crystal & space group & method & remark & ε$_s$ \\
\hline
HgMg3Te2Se2 & Cmm2 & GGA-PBEsol & doubtful & 10.9 \\